DFT results

When HfO8Zr3 (space group Amm2) is calculated with r2SCAN meta-GGA, the volume is 11.2 Å³/atom.

We ran PET-OMAD-S (machine-learned potential) on Hg replacing Ga (Hg_Ga) in Ag2GaLi (space group Fm-3m) (substitution level 1/8) and found that its substitution energy is 0.31 eV.

We ran r2SCAN meta-GGA on CaF2 (010) (space group Pnma) (8.9 Å thick layer) and found that its electron affinity is 0.69 eV.

When LuO3Sc (space group C2/m) is calculated with MACE-MPA-0 (machine-learned potential), the volume is 12.3 Å³/atom.

We ran DFT (PBE) on N replacing O (N_O) (site 3 of 3) in huntite-type B4Fe3O12Y (space group R32) (4.17% N doping) (remark: not the ground state) and found that its lattice constant a is 9.648 Å, its lattice constant c is 7.632 Å, its mean distance from the doped site to its nearest neighbour is 1.452 Å and its change in volume per atom is -0.402 %.

We ran WC on As replacing O (As_O) in a sheet of MgO3Ti (substitution level 1/18) (remark: doubtful) and found that its ionization energy is 4.00 eV.

When Fe (phase not stated) is measured, the mean surface energy is 1.95 J/m² (crystal-vapour). We ran DFT (PBEsol) on Fe (111) (space group Fm-3m) (11.8 Å thick layer) (remark: doubtful) and found that its surface energy is 3.20 J/m2.

When Ga3In9S5Se6Te (space group P31m) is calculated with PBE+D3, the mean electron mass is 0.11 m_e.